Ti2Bi in I4/mmm / DFT-LDA / density of states within about 0.2 eV of the Fermi level: 1.249 states/eV per atom
NiSbY in P63/mmc, constrained to the YNiAs lattice / mBEEF / density of states within about 0.2 eV of the Fermi level: 0.480 states/eV per atom / largest spin moment on one atom: 0.000 μB
BaAl in Pm-3m / SCAN / density of states within about 0.2 eV of the Fermi level: 0.831 states/eV per atom / mean Fermi velocity: 4.907 10⁵ m/s
Hf2CrMn3 in R-3m / r2SCAN+rVV10 (remark: doubtful) / density of states within about 0.2 eV of the Fermi level: 0.616 states/eV per atom / spin polarisation near the Fermi level: 2.16 % / largest spin moment on one atom: 2.742 μB
Co2P2Zr in P-3m1 / WC / density of states within about 0.2 eV of the Fermi level: 0.841 states/eV per atom
Al4GaNi in P4/mmm / LAK / density of states within about 0.2 eV of the Fermi level: 0.233 states/eV per atom
CN2TiV2 in P-3m1, constrained to the TiNb2CN2 lattice / r2SCAN meta-GGA / density of states within about 0.2 eV of the Fermi level: 0.756 states/eV per atom / Drude plasma energy (mean over directions): 4.271 eV / Drude plasma energy (in the basal plane): 4.650 eV / Drude plasma energy (along c): 3.389 eV / resistivity times mean free path, ρλ (mean over directions): 8.750 10⁻¹⁶ Ω m² / resistivity times mean free path, ρλ (in the basal plane): 7.766 10⁻¹⁶ Ω m²
Cu2Ti3 in I4/mmm, at p = 8 GPa / r2SCAN meta-GGA / density of states within about 0.2 eV of the Fermi level: 0.965 states/eV per atom